DFT results

| Compound | Symmetry | Case | Theory | Remark | Surface formation energy [J m⁻²] |
|---|---|---|---|---|---|
| tetragonal ordered Ta₂W₀.₅Mo₂.₅ | P4/mmm | (110) slab, 9.0 Å thick layer | WC | doubtful: it includes the strain energy of another functional's geometry | 3.03 |
| tetragonal CrW₄V₅ | P4/mmm | (101) slab, 11.8 Å thick layer | DFT-PBEsol | - | 3.60 |